Calculated properties

[transition-state theory with Eckart tunneling on ωB97M-V//ωB97X-D3(BJ)] gas-phase reaction MoCl3F + HF → MoCl2F2 + HCl (remark: this method missed its lab check on rates): log10 of the rate constant in cm³ molecule⁻¹ s⁻¹ (100 °C, high-pressure limit) = -18.6, log10 of the rate constant in cm³ molecule⁻¹ s⁻¹ (200 °C, high-pressure limit) = -17.4, log10 of the rate constant in cm³ molecule⁻¹ s⁻¹ (300 °C, high-pressure limit) = -16.6, log10 of the rate constant in cm³ molecule⁻¹ s⁻¹ (400 °C, high-pressure limit) = -16.0
[transition-state theory with Eckart tunneling on PW6B95-D3(BJ)//ωB97X-D3(BJ)] gas-phase protolysis WHCp2Cl + HCl → WCp2Cl2 + H2 (remark: the same calculation in ωB97M-V missed its lab check on rates): log10 of the rate constant in cm³ molecule⁻¹ s⁻¹ (100 °C, high-pressure limit) = -31.1, log10 of the rate constant in cm³ molecule⁻¹ s⁻¹ (200 °C, high-pressure limit) = -27.2, log10 of the rate constant in cm³ molecule⁻¹ s⁻¹ (300 °C, high-pressure limit) = -24.6, log10 of the rate constant in cm³ molecule⁻¹ s⁻¹ (400 °C, high-pressure limit) = -22.8
[transition-state theory with Eckart tunneling on PBE0-D3(BJ)//ωB97X-D3(BJ)] vapor-phase ligand metathesis of AlH(CH3)2 with SnCl4 giving AlH(CH3)Cl and Sn(CH3)Cl3 (remark: not checked against measurements; overstated, as the saddle lies below the reactants): log10 of the rate constant in cm³ molecule⁻¹ s⁻¹ (100 °C, high-pressure limit) = -14.6, log10 of the rate constant in cm³ molecule⁻¹ s⁻¹ (200 °C, high-pressure limit) = -14.7, log10 of the rate constant in cm³ molecule⁻¹ s⁻¹ (300 °C, high-pressure limit) = -14.7, log10 of the rate constant in cm³ molecule⁻¹ s⁻¹ (400 °C, high-pressure limit) = -14.6
[transition-state theory with Eckart tunneling on r2SCAN-D4//ωB97X-D3(BJ)] gas-phase reaction TaCl4F + HF → TaCl3F2 + HCl (remark: the same calculation in ωB97M-V missed its lab check on rates; overstated, as the saddle lies below the reactants): log10 of the rate constant in cm³ molecule⁻¹ s⁻¹ (100 °C, high-pressure limit) = -10.6, log10 of the rate constant in cm³ molecule⁻¹ s⁻¹ (200 °C, high-pressure limit) = -11.0, log10 of the rate constant in cm³ molecule⁻¹ s⁻¹ (300 °C, high-pressure limit) = -11.3, log10 of the rate constant in cm³ molecule⁻¹ s⁻¹ (400 °C, high-pressure limit) = -11.4
[transition-state theory with Eckart tunneling on r2SCAN-D4//ωB97X-D3(BJ)] gas-phase abstraction W((CH3)3CN)2(N(CH3)2)2 + OH → W(CH3C(CH2)(CH3)N)((CH3)3CN)(N(CH3)2)2 + H2O (remark: not checked against measurements; overstated, as the saddle lies below the reactants): log10 of the rate constant in cm³ molecule⁻¹ s⁻¹ (100 °C, high-pressure limit) = -9.3, log10 of the rate constant in cm³ molecule⁻¹ s⁻¹ (200 °C, high-pressure limit) = -9.7, log10 of the rate constant in cm³ molecule⁻¹ s⁻¹ (300 °C, high-pressure limit) = -10.2, log10 of the rate constant in cm³ molecule⁻¹ s⁻¹ (400 °C, high-pressure limit) = -10.6
[transition-state theory with Eckart tunneling on ωB97M-V//ωB97X-D3(BJ)] gas-phase reaction B(CH3)(OCH3)2 + CH3OH → B(OCH3)3 + CH4 (remark: this method missed its lab check on rates): log10 of the rate constant in cm³ molecule⁻¹ s⁻¹ (100 °C, high-pressure limit) = -33.6, log10 of the rate constant in cm³ molecule⁻¹ s⁻¹ (200 °C, high-pressure limit) = -29.8, log10 of the rate constant in cm³ molecule⁻¹ s⁻¹ (300 °C, high-pressure limit) = -27.2, log10 of the rate constant in cm³ molecule⁻¹ s⁻¹ (400 °C, high-pressure limit) = -25.3
[transition-state theory with Eckart tunneling on PW6B95-D3(BJ)//ωB97X-D3(BJ)] gas-phase reaction MoO(OH)3Cl + H2O → MoO(OH)4 + HCl (remark: the same calculation in ωB97M-V missed its lab check on rates): log10 of the rate constant in cm³ molecule⁻¹ s⁻¹ (100 °C, high-pressure limit) = -15.8, log10 of the rate constant in cm³ molecule⁻¹ s⁻¹ (200 °C, high-pressure limit) = -15.4, log10 of the rate constant in cm³ molecule⁻¹ s⁻¹ (300 °C, high-pressure limit) = -15.1, log10 of the rate constant in cm³ molecule⁻¹ s⁻¹ (400 °C, high-pressure limit) = -14.8
[transition-state theory with Eckart tunneling on ωB97M-V//ωB97X-D3(BJ)] the gas-phase abstraction Ir(cod)Cp + CH3 → Ir(cyclo[CH2CH2CHCHCH2CHCHCH])Cp + CH4, cod: 1,5-cyclooctadiene (remark: not checked against measurements): log10 of the rate constant in cm³ molecule⁻¹ s⁻¹ (100 °C, high-pressure limit) = -18.0, log10 of the rate constant in cm³ molecule⁻¹ s⁻¹ (200 °C, high-pressure limit) = -17.2, log10 of the rate constant in cm³ molecule⁻¹ s⁻¹ (300 °C, high-pressure limit) = -16.5, log10 of the rate constant in cm³ molecule⁻¹ s⁻¹ (400 °C, high-pressure limit) = -16.0